DFT results

## Pd3NiTe4 (space group R3m)
SevenNet-l3i5 (machine-learned potential) results
remark: doubtful: it includes the strain energy of another functional's geometry
formation energy: -0.26 eV/atom

## K2As2SnS6 (space group P-3), +0.75% uniaxial strain along [11-20]
HSE03 results
theoretical smallest direct gap: 2.277 eV

## CaHgSb (space group P-62m)
PBEsol results
density: 7.403 g/cm³
mean distance to the nearest neighbour: 3.080 Å
lattice constant a: 7.975 Å
lattice constant c: 4.428 Å
mean distance from the Sb site to its 9 nearest neighbours: 3.157 Å

## LaNiLi (space group P-62m), uniaxial strain ∥ [0001]: -1.2%
PBE results
volume: 20.7 Å³/atom

## TiTaCo2Al8 (space group Imm2)
PBEsol results
longest distance from Ti to its first shell of neighbours: 3.073 Å

## Cd6Mg2S3Se5 (space group R3m)
PET-OMAD-S (machine-learned potential) results
formation energy: -0.70 eV/atom

## CuF2, ultrathin sheet, keeping the AgF2 lattice
PBEsol results
remark: doubtful
density of states within about 0.4 eV of the Fermi level: 0.270 states/eV per atom
spin polarisation near the Fermi level: -34.60 %

## SrInGa (space group Pnma)
PBE+D3(BJ) results
formation energy: -0.49 eV/atom

## MgCd2HgSe4 (space group Pmm2)
PBE results
remark: doubtful
hole mass (harmonic mean over directions): 0.170 m_e

## ordered AlP0.4As0.4Sb0.2 (space group Imm2)
r2SCAN results
remark: without LO-TO splitting
highest zone-center phonon: 435 cm-1

## BaIn2Al2 (space group Imm2), +3.6% biaxial strain in the (001) plane
PET-OMat-S (machine-learned potential) results
energy relative to the unstrained cell: 10.59 meV/atom
mean in-plane stress, positive in tension: 1.411 GPa

## ordered GaP0.75As0.25 (space group Cm), under uniaxial strain of +3% in the [010] direction, other dimensions fixed
revPBE+D3(BJ) results
theoretical band gap: 1.04 eV
experiment: GaP0.75As0.25 (alloy, F-43m): band gap 2.12 eV (300 K, indirect, single-crystal epitaxial film, optical measurement)

## Ag3Zn3Sn2 (space group Pm)
MACE-MPA-0 (machine-learned potential) results
shear modulus (Hill average): 10.64 GPa
Young's modulus (Hill average): 29.88 GPa
Poisson's ratio (Hill average): 0.404
longitudinal speed of sound in a polycrystal: 2.871 km/s
transverse speed of sound in a polycrystal: 1.153 km/s
elastic Debye temperature: 144.1 K

## ordered Ba0.5Sr0.5ZrO3 (space group Amm2), +2.4% (100) biaxial strain, out-of-plane dimension fixed
MACE-MPA-0 (machine-learned potential) results
energy relative to the unstrained cell: 16.77 meV/atom
mean in-plane stress, positive in tension: 6.696 GPa

## alpha-MoSi2, at p = 12 GPa
LDA results
lowest optical phonon at the zone centre (negative if imaginary): 307.2 cm⁻¹

## ordered WS0.5Se1.5 (space group P3m1), +0.75% (0001) biaxial strain
GFN1-xTB (tight binding) results
energy relative to the unstrained cell: 1.346 meV/atom
mean in-plane stress, positive in tension: 1.545 GPa